Simulation summary

HSE gives monoclinic (P21/c) ZrO2 with Sc on 12.5% of the cation sites and Ta on 12.5% of the cation sites (stress-free, one quasi-random Zr24Sc4Ta4O64 cell) (remark: not checked against measurements) a calculated bandgap energy (counting any defect levels) of 5.0 eV. GGA-PBEsol gives monoclinic P21/c ZrO$_{2}$ co-doped with Mg (3.12%) and Mo (3.12%) on the cation sublattice (stress-free, one quasi-random Zr30MgMoO64 cell) (remark: not checked against measurements) a calculated bandgap energy (counting any defect levels) of 1.8 eV. HSE06 on r2SCAN+rVV10 geometries predicts that Mo-doped monoclinic ZrO$_{2}$ (P21/c) with 6.25% of cation sites doped and charge-compensating cation vacancies on 3.12% of cation sites (stress-free, one quasi-random Zr29Mo2O64 cell) (remark: not checked against measurements) has a calculated bandgap energy (counting any defect levels) of 3.2 eV. HSE06 on r2SCAN+rVV10 geometries gives B3 (zinc blende) GaN substitutionally doped with 8.33 cation% Be and 8.33 anion% O (stress-free, one quasi-random Ga44Be4N44O4 cell) (remark: this method missed its lab check) a calculated bandgap energy (counting any defect levels) of 3.2 eV. r2SCAN+rVV10 gives the (110) 180° domain wall in tetragonal PbTiO$_{3}$ (remark: not checked against measurements) a calculated bandgap energy (of a single domain, on the supercell's k-mesh) of 2.0 eV, a calculated bandgap energy (with the walls, on the supercell's k-mesh) of 2.1 eV, a valence band maximum relative to that of a single domain of -0.04 eV and a CBM relative to the single-domain CBM of -0.02 eV. HSE06 on r2SCAN+rVV10 geometries predicts that La/Si co-doped ZrO$_{2}$ (6.25/3.12 cat.%, antipolar o-phase, Pbca) with 1.56% of its O sites vacant for charge balance (stress-free, one quasi-random Zr29La2SiO63 cell) (remark: not checked against measurements) has a calculated bandgap energy (counting any defect levels) of 5.2 eV. HSE06 on r2SCAN+rVV10 geometries gives tetragonal ZrO$_{2}$ (P42/nmc) with Si on 12.5% of cation sites in a layer-by-layer filling of adjacent cation planes normal to the polar phase's c axis (stress-free, Zr28Si4O64 cell) (remark: not checked against measurements) a calculated bandgap energy (counting any defect levels) of 5.7 eV. GGA-PBEsol predicts that the polar Pca2₁ phase of ZrO$_{2}$ with 6.25 cat.% Ce (clamped to the polar phase's (111) plane at -3% biaxial strain, in its own lowest orientation, one quasi-random Zr30Ce2O64 cell) (remark: not checked against measurements) has a calculated bandgap energy (counting any defect levels) of 2.2 eV. HSE06 on r2SCAN+rVV10 geometries predicts that HfO$_{2}$:(La,F) in the polar Pca2₁ phase, 3.12% cation-site La and 1.56% anion-site F (stress-free, one quasi-random Hf31LaO63F cell, uniform polarization reversal with oxygen crossing the cation planes, through Pbcm) has a calculated bandgap energy (at the transition state) of 5.8 eV. HSE06 on r2SCAN+rVV10 geometries gives GaN in the flat-layer P6_3/mmc-type hexagonal structure (planarity imposed), 8.33% of cation sites occupied by B (clamped to the wurtzite phase's (0001) plane at -2% biaxial strain, one quasi-random Ga44B4N48 cell) (remark: this method missed its lab check) a calculated bandgap energy (counting any defect levels) of 3.3 eV. GGA-PBEsol predicts that polar Pca2₁ orthorhombic HfO$_{2}$ ((001) film at +1% biaxial strain) (remark: not checked against measurements) has a calculated bandgap energy of 4.4 eV. DD-PBE0 on r2SCAN+rVV10 geometries predicts that rocksalt MgO with 4 Mg replaced by Be in a supercell of 16 formula units (one quasi-random cell, (111) film at +1% biaxial strain, space group P1) (remark: not checked against measurements; for one orientation of the dopants) has a calculated bandgap energy of 7.8 eV. HSE06 on r2SCAN+rVV10 geometries gives α-PbO2-type TiO2 with 1 In for Ti and 1 Ta for Ti in 8 formula units (lowest arrangement found, stress-free, space group C2) (remark: not checked against measurements; the α-PbO2-type cell's phonons weren't tested) a calculated bandgap energy of 4.3 eV. r²SCAN gives ferroelectric Pca21-phase Hf$_{0.5}$Zr$_{0.5}$O$_{2}$ with uncompensated V_O (3.12% of O sites) ((111) film at -2% biaxial strain, one quasi-random Hf16Zr16O62 cell) (remark: not checked against measurements) a calculated bandgap energy (counting any defect levels) of 1.7 eV. GGA-PBEsol predicts that the SnS monolayer (SnS structure type) (at +1% biaxial strain, relaxed from a polar start) (remark: not checked against measurements) has a calculated bandgap energy of 1.3 eV. LDA gives wurtzite AlN co-doped with Ca (16.7% of cation sites) and Hf (16.7% of cation sites) ((0001) film at -2% biaxial strain, one quasi-random Al32Ca8Hf8N48 cell) (remark: the same calculation in HSE06 missed its lab check) a calculated bandgap energy (counting any defect levels) of 1.8 eV.